DFT-r2SCAN predicts that the 84 O atoms in amorphous Ga-Zn oxide (Ga:Zn = 1:2) (defect-free, quenched sample 2) (remark: such values missed their lab check; a learned potential made the glass) has a mean absolute C_Q(¹⁷O) (all sites) of 3.68 MHz, a ¹⁷O QCC C_Q (mean magnitude over the 39 oxygen atoms coordinated to 3 metal centers) of 4.83 MHz and a ¹⁷O QCC C_Q (mean magnitude over the 44 oxygen atoms coordinated to 4 metal centers) of 2.63 MHz.

LAK on r2SCAN geometries predicts that the 96 O atoms in amorphous InGaZnO4 (defect-free, quenched sample 1) (remark: such values missed their lab check; a learned potential made the glass) has a mean absolute C_Q(¹⁷O) (all sites) of 3.61 MHz, a ¹⁷O QCC C_Q (mean magnitude over the 54 oxygen atoms coordinated to 3 metal centers) of 4.50 MHz and a ¹⁷O QCC C_Q (mean magnitude over the 42 oxygen atoms coordinated to 4 metal centers) of 2.47 MHz.

r2SCAN with semicore states gives the 108 O atoms in non-crystalline In-Ga oxide of metal composition In:Ga = 3:1 (defect-free quenched configuration #4) (remark: such values missed their lab check; a learned potential made the glass) a mean absolute C_Q(¹⁷O) (all sites) of 3.65 MHz, a ¹⁷O QCC C_Q (mean magnitude over the 50 oxygen atoms coordinated to 3 metal centers) of 4.93 MHz and a ¹⁷O QCC C_Q (mean magnitude over the 57 oxygen atoms coordinated to 4 metal centers) of 2.55 MHz.

LAK on r2SCAN geometries predicts that the 98 O atoms in amorphous In-Ga-Zn oxide (In:Ga:Zn = 2:2:1) (defect-free, quenched sample 8) (remark: such values missed their lab check; a learned potential made the glass) has a mean absolute C_Q(¹⁷O) (all sites) of 3.77 MHz, a ¹⁷O QCC C_Q (mean magnitude over the 61 oxygen atoms coordinated to 3 metal centers) of 4.58 MHz and a ¹⁷O QCC C_Q (mean magnitude over the 37 oxygen atoms coordinated to 4 metal centers) of 2.43 MHz.